Computed values

According to PET-MAD-S 1.6 (machine-learned potential), B4P3N (space group P-43m, cubic) has a G_VRH of 174.5 GPa, an E_VRH of 400.7 GPa, a highest Γ-point phonon frequency of the simulation cell of 903.7 cm^-1 and an alloy formation enthalpy from the F-43m parent compounds BN and BP of 379.3 meV per atom. At the PET-OMat-S (machine-learned potential) level, TiMoW2Fe8 (space group P3m1) shows a G_VRH of 90.30 GPa, an E_VRH of 230.1 GPa, an elastic modulus C11 of 301.5 GPa, an elastic modulus C12 of 101.2 GPa, an elastic modulus C13 of 107.8 GPa and an elastic modulus C33 of 291.0 GPa. At the GFN1-xTB (tight binding) level, SiGe2C5 (space group I-42m, tetragonal) shows a G_VRH of 153.3 GPa, an E_VRH of 376.4 GPa and an alloy formation enthalpy from the P-4m2 parent compounds Si3Ge and GeC3 of -189.8 meV per atom. According to PET-OMat-S+D3(BJ) (machine-learned potential), In3Al3AsP2Bi3 (space group Cm, monoclinic) has a G_VRH of 24.58 GPa, an E_VRH of 63.30 GPa, a highest Γ-point phonon frequency of the simulation cell of 407.5 cm^-1, an alloy formation enthalpy from the R3m parent compounds InAlAsBi and InAlPBi of -0.453 meV per atom, a νH of 0.288 and a polycrystalline P-wave velocity of 3.825 km s⁻¹. At the PET-MAD-S 1.6 (machine-learned potential) level, ordered TiTe0.25S0.75 (space group P-6m2, hexagonal) shows a G_VRH of 65.44 GPa, an E_VRH of 165.4 GPa, an elastic modulus C11 of 165.4 GPa, an elastic modulus C12 of 58.01 GPa, an elastic modulus C13 of 112.2 GPa and an elastic modulus C33 of 198.2 GPa. At the r²SCAN+D3(BJ) level, BaCaSn2O6 (space group Fm-3m) shows a G_VRH of 103.3 GPa, an E_VRH of 258.5 GPa, a νH of 0.251, a polycrystalline P-wave velocity of 7.022 km s⁻¹, a polycrystalline shear wave velocity of 4.048 km s⁻¹ and a Debye temperature derived from elastic moduli of 562.6 K. According to DFT (r2SCAN), ordered In0.5Ga0.5Sb (space group P3m1, trigonal) (remark: doubtful) has a G_VRH of 25.47 GPa, an E_VRH of 64.71 GPa, an elastic modulus C11 of 81.89 GPa, an elastic modulus C12 of 33.58 GPa, an elastic modulus C13 of 22.09 GPa and an elastic modulus C33 of 103.4 GPa. At the PET-MAD-S 1.6+D3(BJ) (machine-learned potential) level, BiSbSeTe2 (space group R3m) shows a G_VRH of 19.45 GPa, an E_VRH of 48.62 GPa, an elastic modulus C11 of 68.05 GPa, an elastic modulus C12 of 20.17 GPa, an elastic modulus C13 of 19.87 GPa and an elastic modulus C33 of 42.63 GPa.